Task: estimate the transition-state theory on rev-vdW-DF2//r2SCAN+rVV10 result for the reaction Cl* + aniline → NHPh* + HCl on alpha-cristobalite SiO₂(101) with a surface Cl concentration of 4.9 atoms nm⁻² (surface cell area 1.63 nm², p = 10 Pa) (remark: this method missed its lab check on sticking probabilities).
Answer: log10(net TOF / s⁻¹) at 150 °C, without competing reactions -10.7, log10(net TOF / s⁻¹) at 250 °C, without competing reactions -8.9, log10(net TOF / s⁻¹) at 350 °C, without competing reactions -7.7 and log10(net TOF / s⁻¹) at 450 °C, without competing reactions -6.8

Q: What does transition-state theory on r2SCAN+rVV10 give for the reaction N-H* + MoO2Br2 → N-MoO2Br* + HBr at a full inhibitor layer of acetylacetone (enol) (bound by Hacac + NH2* → C5H7O2* + NH3; 3.4 per nm²), less one molecule per cell, on amorphous Si3N4 with 4.3 NH2 and 4.3 NH per nm² (1.16 nm² cell, gas at 10 Pa) (remark: not checked against measurements; from a constrained structure, not a true saddle; its edge-sharing tetrahedra may be unusually reactive; one patch of a glass that a learned potential made; the products lie above the transition state; the slab has a lower form; with estimated vibrations)?
A: The log10(net TOF / s⁻¹) at 250 °C, without competing reactions is -2.6, the log10(net TOF / s⁻¹) at 400 °C, without competing reactions is -1.7 and the log10(net TOF / s⁻¹) at 550 °C, without competing reactions is -1.2.